- IGZO (ZnInGaO4) (R3m), substitutional Sb on the In site, ordered model, charge +2, no free-carrier scattering, 1e20 defects/cm³: HSE06 (partly with r²SCAN force constants) + T-matrix and Boltzmann transport (remark: the same calculation in r2SCAN missed its lab check on dopants that give free carriers; the real, disordered material conducts heat much less well) average mass-only phonon-defect scattering rate at 0.5 THz 5.3e-05 ns⁻¹, average mass-only phonon-defect scattering rate at 1 THz 0.00086 ns⁻¹, average mass-only phonon-defect scattering rate at 1.5 THz 0.0051 ns⁻¹, average mass-only phonon-defect scattering rate at 2 THz 0.018 ns⁻¹, average mass-only phonon-defect scattering rate at 3 THz 1.9 ns⁻¹, average mass-only phonon-defect scattering rate at 4 THz 0.44 ns⁻¹
- the gas-phase ion-pair formation e⁻ + Si(OH)(OtBu) → Si(OtBu)⁺ + OH⁻ + e⁻: r²SCAN-D4//ωB97X-D3(BJ) (remark: not checked against measurements) thermochemical threshold Eth(0 K) 9.51 eV
- tetragonal PbTiO3 (P4mm), Fe on Ti's site: r²SCAN with HSE06 band edges (remark: this method missed its lab check on levels) zero-phonon line for hole capture in charge state -2 2.39 eV, structural relaxation energy after a defect of charge -2 captures a hole 0.36 eV, mean phonon energy ħω for hole capture at q = -2 71 meV, lower limit of the Huang-Rhys parameter for hole capture at q = -2 5.1, classical energy barrier for hole capture by multiphonon emission at charge -2 2.87 eV, full width at half maximum of the emission band at 300 K for hole capture at charge -2 0.40 eV
- reaction CCHCCH2O* + O* → CCHCCHO* + OH* on the Ru(10-11) surface: r²SCAN+rVV10//rev-vdW-DF2 (remark: the same calculation in rev-vdW-DF2 missed its lab check) Ea relative to separately adsorbed reactants 1.65 eV
- ion-pair production in the gas phase (e + CrO(OH) → Cr(OH)⁺ + O⁻ + e): B2GP-PLYP-D3(BJ)//ωB97X-D3(BJ) (remark: not checked against measurements) thermochemical threshold Eth(0 K) 11.51 eV
- low-cristobalite SiO2 (101) facet terminated by single silanols at 4.9/nm², In atom (in Cl3HHfInO2; bonded to 2 O, and to 2 O of the surface) of the adsorbed product of the step In-O-H* + HfCl4 → In-O-HfCl3* + HCl (earlier: InMe3 binds at O-H and loses Me as CH4, then H2O replaces the grafted group's Me with OH, releasing CH4 (twice)), coverage 0.61 per nm²: r²SCAN ΔSCF on r²SCAN+rVV10 geometries (remark: not checked against measurements; the product may have lower forms) core-level shift (CLS) of In 3d5/2 relative to indium coordinated by 3 C in a free trimethylindium molecule 0.96 eV, initial-state part of the In 3d5/2 shift (relative to In bonded to 3 C in gaseous InMe3) 1.38 eV, final-state (screening) part of the In 3d5/2 shift (relative to In bonded to 3 C in gaseous InMe3) -0.42 eV
- second intermediate in the aqueous cleavage of the Ge-O bond of Ge(OH)3-OH by H2O2 (keeping its O-O bond), 3 further explicit waters, etchant at 1 mol/L, associative path; at this point: adduct: B3LYP-D4/C-PCM Ge(central)–O(leaving) bond length 2.041 Å
- germanium (Ge) (Fd-3m), Ga_Ge at the (111) intrinsic stacking fault, charge -1, relative to its site in the bulk: HSE06 on r²SCAN geometries (VASP) (remark: not checked against measurements) site energy ΔE in a hexagonal (ABA) stacking environment, 0.4 Å from the central plane of the planar defect 0.016 eV, site energy ΔE in a hexagonal (ABA) stacking environment, 2.9 Å from the central plane of the planar defect 0.003 eV
- Ga-Zn-O in the amorphous phase (Ga:Zn at. ratio 5:1), Ga atom (with a share of the trapped electrons; neighbours O at 1.81, 1.84, 1.85 and 1.85 Å; nearest metal Ga at 2.80 Å; 2.34 Å from the defect) at an O vacancy (charge 0; the missing O was bonded to 2 Ga and 2 Zn; nearest metals Zn at 1.6 Å, Ga at 1.6 Å, Zn at 2.2 Å, Ga at 2.3 Å and Ga at 3.2 Å): LAK on r²SCAN geometries (remark: such values missed their lab check; a learned potential made the glass) ⁷¹Ga quadrupole coupling constant (C_Q) 28.1 MHz, quadrupolar asymmetry 0.46
- gas-phase dissociative ionization e⁻ + SiMe2Cl → SiMeCl + CH3⁺ + 2 e⁻: CCSD(T)//ωB97X-D3(BJ) (remark: not checked against measurements) thermochemical threshold Eth(0 K) 12.16 eV
- reaction Si2* → 2 Si* on Si-terminated IrSi(011) (axes b < a < c): harmonic transition-state theory on RPBE//rev-vdW-DF2 log10 kf(200 °C) in s⁻¹ 11.0, log10 kf(300 °C) in s⁻¹ 11.3, log10 kf(400 °C) in s⁻¹ 11.5, log₁₀(k_−1/s⁻¹), reverse step, per site with θ = 1 for each reacting adsorbate, T = 300 °C 7.8
- alpha-SnO (P4/nmm), Mo on Sn's site, in the growth that favours it most, with chemical potentials relative to the elements of -0.61 eV for Mo and 0 eV for Sn: r²SCAN+rVV10 with HSE06 band edges (remark: an unsure finite-size correction; not checked against measurements) formation energy E_f of the defect with charge +2 for a Fermi level at the top of the valence band 2.65 eV, formation energy E_f of the defect with charge +1 for a Fermi level at the top of the valence band 2.44 eV, formation energy E_f of the defect with charge 0 for a Fermi level at the top of the valence band 2.64 eV, formation energy with the Fermi level at midgap 2.58 eV
- Fe on W's site beside a vacancy of S in free-standing monolayer 2H-WS2: r²SCAN+rVV10 (remark: a lower bound, as the guest's own compounds aren't counted; not checked against measurements) ΔEf, neutral charge state, W-rich, Fe supplied by bcc Fe 3.84 eV, ΔEf, neutral charge state, S-rich, Fe supplied by bcc Fe 2.56 eV
- shorted metal-ferroelectric-metal structure of Pca2_1 Hf0.5Zr0.5O2(001) with W(110) as top and bottom electrodes, 8 cation planes thick, ordered alloy, bcc W strained to fit the film, single domain, polarization counted from cubic fluorite, with Si in place of all the outermost cations at its top interface, polarized toward the top interface: HSE06 band edges on the r²SCAN+rVV10 line-up (remark: this method missed its lab check) n-type SBH (polarization away from the interface) 1.95 eV, electron Schottky barrier height with polarization pointing toward the interface 1.65 eV, hole barrier Φh at the interface with negative bound polarization charge 3.83 eV, hole barrier Φh at the interface with positive bound polarization charge 4.12 eV
- La,Al-codoped polar orthorhombic (Pca2_1) HfO2 with La on 6.25% and Al on 6.25% of the cation sites and compensating vacancies on 3.12% of the O sites, stress-free, one quasi-random Hf28La2Al2O62 cell, single domain, axis 1 the long one and 3 along the polarization as counted from fluorite: LDA (remark: not checked against measurements; the polar phase is strongly distorted) piezoelectric modulus e33 -1.47 C/m², piezoelectric modulus e31 -0.52 C/m², piezoelectric modulus e32 -1.73 C/m², piezoelectric modulus e15 -0.10 C/m², piezoelectric modulus e24 0.71 C/m²
- 4H-carborundum, As–vacancy defect pair (As_{Si}–V_{C}), 4H polytype, charge 0, spin 1/2, on the hexagonal site of Si and the quasi-cubic site of C, about Cs symmetry, nucleus: As with 3 C at 1.97 to 2.01 Å, part of the defect, 3.07 Å from the atom with the most spin: PBEsol on HSE06 geometries ⁷⁵As NQCC -152 MHz, atomic spin population (Voronoi partitioning) 0.039 electrons
- C2 on the Si-terminated (10-12) surface of TaSi2: rev-vdW-DF2 minimum bond length from adsorbed-species carbon to surface silicon 1.93 Å, minimum bond length from adsorbed-species carbon to surface tantalum 2.21 Å, adsorbate C–C bond length 1.46 Å
- an N dangling bond (backed by two Si) with S in place of the N near the interface of Si3N4 on Si(001), 0.6 Å into the amorphous Si3N4 from interface 2: HSE06 (remark: one site in one model; not checked against measurements) passivation reaction energy (negative if exothermic) exchanging atoms with orthorhombic S8 and N2 molecules (Fermi level at mid-gap of Si) 0.87 eV
- CN at an tellurium site in freestanding monolayer 2H-MoTe2: rev-vdW-DF2 (remark: such values missed their lab check) double acceptor level (1-/2-) above Ev 1.72 eV, double acceptor level (1-/2-) below Ec -0.61 eV, (-1/-2) charge transition level relative to the vacuum level -3.36 eV
- (La, F)-codoped Hf0.5Zr0.5O2 in the antipolar Pbca structure (12.5% cation and 6.25% anion substitution, respectively), stress-free, one quasi-random Hf14Zr14La4O60F4 cell: r²SCAN (remark: not checked against measurements) shortest axis of the pseudocubic unit cell 5.126 Å, median of the three pseudocubic lattice parameters 5.184 Å, largest of the three pseudocubic cell lengths 5.312 Å
- beta-Si3N4 (P63/m), interstitial O, charge 0: r²SCAN net Bader charge of one nitrogen atom located 1.5 Å from the centre of the defect -1.56 e, net Bader charge of one silicon atom located 1.8 Å from the centre of the defect 3.11 e, q_Bader(N) averaged over 2 atoms 2.5 Å from the defect center -2.30 e, q_Bader(Si) averaged over 2 atoms 2.5 Å from the defect center 3.08 e, q_Bader(N) averaged over 3 atoms 2.8 Å from the defect center -2.30 e, net Bader charge of one silicon atom located 2.9 Å from the centre of the defect 3.09 e
- pair of neutral Al and Hf atoms in vacuum, lowest electronic state found, head-on collision, by centre-of-mass energy: scalar-relativistic LDA (remark: not checked against measurements) r_min at 300 eV 0.771 Å, r_min at 1000 eV 0.546 Å, r_min at 3000 eV 0.3792 Å
- gas-phase reaction Mg(vinyl)2 → MgH(vinyl) + C2H2: CCSD(T)//PBE0-D3(BJ) (remark: not checked against measurements) ΔH_rxn at 298 K 157.4 kJ/mol
- (2×1)-reconstructed Si0.5Ge0.5(100) surface with each dimer atom terminated by one hydrogen atom, etch step (*Ge)2Si(OH)2 + H2O(g) + H2O(g) → (*Ge)Si(OH)3 + *GeH + H2O(g) (H2O breaking the Si-Ge back bond, with a second H2O as the proton's relay; once the site has reacted with 1 H2O), at the Si that starts bonded to O at 1.64, O at 1.65, Ge at 2.38 and Ge at 2.39 Å, whose 2.38 Å bond breaks, 1.22 nm² cell: r²SCAN+rVV10 (remark: this method missed its lab check on barriers; a higher saddle may lie on the way; one random arrangement of the alloy; the saddle covers only part of the step) forward barrier from the adsorbed state 1.21 eV, barrier height relative to the separated reactants 0.12 eV, reverse activation barrier with respect to the adsorbed final state 1.19 eV